Computed values

LDA run on Ga2Al2B3P7 (Imm2) (remark: doubtful: it includes the strain energy of another functional's geometry) finished: E_f = -0.31 eV per atom
optB86b-vdW run on NaLiBe2As2 (P-3m1, no. 164) finished: E_f = -0.45 eV per atom
optB88-vdW run on SnTi2S2Se4 (C2, no. 5) finished: E_f = -0.98 eV per atom
PBEsol run on ZrVN2 (P-6, no. 174) finished: E_f = -1.32 eV per atom